DFT results

LuWO4 [#88] by r2SCAN+U => energy separation to the next valence band of the same spin 0.57 eV
C12H16N2O4S [#5] by r2SCAN+rVV10 => shortest H–N bond length 1.03 Å, shortest C–H bond length 1.08 Å, NN C–C separation 1.39 Å, shortest O–S bond length 1.47 Å
BaPd2Si4 [#139] by r2SCAN => shortest Pd–Si bond length 2.37 Å, shortest Ba–Si bond length 3.47 Å
Sr2MnRh4Sn3 [P-4m2] by r2SCAN => plasma frequency ω_p 2.72 eV, √⟨v_F²⟩ 3.84 ×10⁵ m/s, figure of merit ρ_0λ 27.6 ×10⁻¹⁶ Ω m², ω_p,min 2.69 eV, largest intraband plasma frequency 2.73 eV, ρλ along the most favorable axis 27.1 ×10⁻¹⁶ Ω m²
AcMnTeO6 [Cc] by r2SCAN+U => hole effective mass along the b axis 4.0 mₑ, effective mass of holes in a direction inclined at 31° to [10−1] 5.0 mₑ, effective mass of holes in a direction inclined at 8° to [101] 16 mₑ
Rh2AgSn4 [#166] by r2SCAN => Re(ε) at 633 nm -2.9, ε_2 at 633 nm 14
Ho2CdGe2 [#127] by r2SCAN => electric field gradient (EFG) V_zz at cadmium nuclei -3.63 ×10²¹ V/m², cadmium electric field gradient (EFG) asymmetry parameter 0.00, electric field gradient (EFG) V_zz at germanium nuclei -11.5 ×10²¹ V/m², germanium electric field gradient (EFG) asymmetry parameter 0.40, absolute value of eQV_zz/h at the germanium nucleus 54.3 MHz, highest-frequency Ge NQR line 8.93 MHz
RbSeO2Cl [#11] by r2SCAN => electron m* (∥ a) 0.22 mₑ, electron effective mass along [010] 5.4 mₑ
MnRh2Pt [#123] by r2SCAN => Mn 3d electron count per atom (filled states) 5.5, Mn 3d-band center vs. E_F (occupied states) -2.82 eV, Rh 4d electron count per atom (filled states) 8.3, Rh 4d-band center vs. E_F (occupied states) -2.65 eV, Pt 5d electron count per atom (filled states) 8.9, Pt 5d-band center vs. E_F (occupied states) -3.80 eV
Mn2AuC [#194] by r2SCAN => Im ε_inter at ħω = 3 eV 13, Im ε_inter at ħω = 5 eV 9.0
CaYPt10 [#47] by r2SCAN => formation energy -0.67 eV/atom
Au9ZnIn2 [#2] by r2SCAN => In 5p electron count per atom (filled states) 2.4, In 5p-band center vs. E_F (occupied states) -3.96 eV